Computed values

Compound, Space group, System, Theory, Remark, Result
a single Ru adatom on Ta(110) under 3% of biaxial compression, -, -, transition-state theory on RPBE with r²SCAN+rVV10's prefactor, not checked against measurements, rate per path of hopping in the easiest direction (25 °C) 70 s⁻¹; rate per path of hopping in the easiest direction (100 °C) 8600 s⁻¹; rate per path of hopping in the easiest direction (250 °C) 2.1e+06 s⁻¹; rate per path of hopping in the easiest direction (400 °C) 4.3e+07 s⁻¹
reaction AlH2* + CuI* → AlH2I* + Cu* on Cu(111), -, -, optB88-vdW//rev-vdW-DF2, "the same calculation in rev-vdW-DF2 missed its lab check; close to its periodic image, so may depend on the cell's size; a lower minimum lies just before the saddle; the top lies below the separated reactants or products", activation barrier from the separately adsorbed reactants -0.07 eV
the reaction SiHN(C(CH3)(NCH3))(CH3)* → Me-amd* + SiH* on Ru/Si-terminated CsCl-type RuSi(110), -, "Me-amd: N,N'-dimethylacetamidinate", rev-vdW-DF2, this method missed its lab check, activation barrier from the adsorbed reactant 0.48 eV
Ta(HN(CH3)2)(N(CH3)2)(NH) adsorbed on N-terminated ε-TaN(10-11), -, -, rev-vdW-DF2, this method missed its lab check, "formation energy (against Ta(s), CH4(g), NH3(g) and H2(g)) -0.44 eV"
non-defect Hf-O bond near the interface of a-In2O3 covered by a-HfO2, -, "2.0 Å into the amorphous HfO2 from interface 1, total charge 0, reaction: Hf-O + H2 → Hf-H + H-O", RPBE + transition-state theory with a kT/h prefactor, one path at one site in one model; may include a change elsewhere in the stack; not checked against measurements, log10 of the zero-point-corrected forward rate per second (at 125 °C) 2.1; log10 of the zero-point-corrected forward rate per second (at 400 °C) 6.7; log10 of the zero-point-corrected reverse rate per second (at 125 °C) 7.8; log10 of the zero-point-corrected reverse rate per second (at 400 °C) 10.1
pentatungsten trisilicide, I4/mcm, "randomly distributed substitutional Si on W sites, 6.2 defects per 100 lattice sites, i.e. 10% of the W sublattice", r²SCAN on PBEsol geometries, -, rough share of the projected density of states at the Fermi level (on Si) 4 %; rough share of the projected density of states at the Fermi level (on W) 96 %
HfI4(ads) on clean Ir(111), -, "intact molecule, surface coverage 0.98 nm^-2", rev-vdW-DF2, "the same calculation in r2SCAN+rVV10 missed its lab check; partly dissociated, with a bond stretched by over 18%; at best metastable, as a reacted form is lower in r2SCAN+rVV10", adsorption energy (negative if bound) -3.70 eV
boron nitride, F-43m, "Co incorporated on the B sublattice, most favourable atomic arrangement for each defect charge", HSE06, the spin is unsure; not checked against measurements, transition level above the valence band top at a hydrostatic volume change of -1.5% (0/-1) 2.209 eV; transition level above the valence band top at a hydrostatic volume change of +1.5% (0/-1) 2.102 eV; transition level above the valence band top at -2% biaxial strain in the (001) plane in the most favourable orientation (0/-1) 2.250 eV; transition level above the valence band top at +2% biaxial strain in the (001) plane in the most favourable orientation (0/-1) 2.033 eV; transition level above the valence band top at -1% strain under uniaxial stress along [110] in the most favourable orientation (0/-1) 2.185 eV; transition level above the valence band top at +1% strain under uniaxial stress along [110] in the most favourable orientation (0/-1) 2.127 eV
SiF2(a) → SiF(a) + F(a) on the Mo(110) surface with a preadsorbed silicon density of 14.3 atoms/nm², -, in-plane cell area 1.12 nm², RPBE//rev-vdW-DF2, not checked against measurements, reaction energy (each species adsorbed separately) 0.11 eV
clean (-111) face of HfO2 in the monoclinic phase, -, "Hf atom (bonded to 4 N, and to 2 O of the surface) of intact adsorbed Hf(NMe2)4, coverage 0.76 × 10¹⁴ cm⁻²", PBEsol ΔSCF on r²SCAN+rVV10 geometries, not checked against measurements; less sure for a transition metal in a compound, core-level Hf 4f7/2 binding-energy shift (relative to Hf bonded to 4 N in gaseous Hf(NMe2)4) 0.37 eV
non-crystalline InGaZnO4, -, "In atom (bonded to 5 O; 3.82 Å from the defect) at interstitial H (charge +1; as a hydroxyl; nearest metals In at 2.5 Å, In at 2.7 Å, In at 2.7 Å, Ga at 2.7 Å and Ga at 2.8 Å)", HSE06 on r²SCAN geometries, "such values missed their lab check, which had only other elements; a learned potential made the glass", quadrupole coupling C_Q of ¹¹⁵In 259 MHz
"amorphous mixed oxide of indium, gallium and zinc in the atomic proportions 2:1:1", -, "O atom (bonded to 2 In, 1 Ga and 1 Zn; 3.19 Å from the defect) at an O vacancy (charge +2; the missing O was bonded to 2 In and 2 Zn; nearest metals Zn at 2.2 Å, Zn at 2.4 Å, In at 2.5 Å, In at 2.7 Å and Ga at 2.9 Å)", r²SCAN, "not checked against measurements; a learned potential made the glass; includes a lasting rearrangement of the glass; without the cell's charged background, about 0.2 eV higher per unit of positive charge; with the core hole its sign may differ", initial-state O 1s binding-energy shift (relative to its element's mean in the defect-free film) 0.37 eV; initial-state O 1s binding-energy shift (relative to the same atom without the defect) 0.22 eV
amorphous Al2O3 with 7.2×10¹⁴ OH/cm², -, "MoOCl4 adsorbed on a full inhibitor layer of acetylacetone (enol) (bound by Hacac + OH* → C5H7O2* + H2O; 3.6 per nm²), A = 1.11 nm² per cell", r²SCAN+rVV10, "one patch of a glass that a learned potential made; the adsorbed precursor is ionized, so this holds only at about one per cell; the slab has a lower form", shortest distance from the molecule's Cl to an inhibitor's H 2.90 Å; height of the precursor's Mo above the undisturbed layer's top heavy atom 1.1 Å; net Bader charge of the adsorbed molecule -0.54 e
β-silicon nitride, P6_3/m, "Rh incorporated on the Si sublattice, most favourable atomic arrangement for each defect charge", HSE06, not checked against measurements, "relaxation volume (charge +1, Fermi level at the valence band top) 5.4 Å³; relaxation volume (charge +1, Fermi level at the conduction band bottom) 7.6 Å³; slope of the formation energy with tensile biaxial strain in the (001) plane (charge +1, Fermi level at the valence band top) -101 meV/%; slope of the formation energy with tensile strain under uniaxial stress along [100] (charge +1, Fermi level at the valence band top, minimum over orientations) -75 meV/%; slope of the formation energy with tensile strain under uniaxial stress along [100] (charge +1, Fermi level at the valence band top, maximum over orientations) 6 meV/%"
"dehydrated amorphous SiO2 with strained, exposed Si sites and 1.4 free OH/nm²", -, "O atom (in C5HF6O2; bonded to C, and to Si of the surface) of reacted hexafluoroacetylacetone (enol) (split into C5HF6O2 (on Si) and H (on O)), coverage 0.69 × 10¹⁴ cm⁻²", HSE06 ΔSCF on r²SCAN+rVV10 geometries, "its lab check passed, but had no case like this; one small patch, and a learned potential made the glass; the surface is metastable, as it has a lower form; other products may be lower", "core-level O 1s binding energy (from the vacuum level of the adsorbate-free surface, calibrated to one measured line) 539.40 eV; core-level O 1s binding-energy shift (relative to the substrate's own line) 1.24 eV"
the reaction SiCl2I* → SiCl2* + I* on Si-terminated tetragonal MoSi2(112), -, -, optB88-vdW//rev-vdW-DF2, the same calculation in rev-vdW-DF2 missed its lab check, activation barrier from the adsorbed reactant 0.24 eV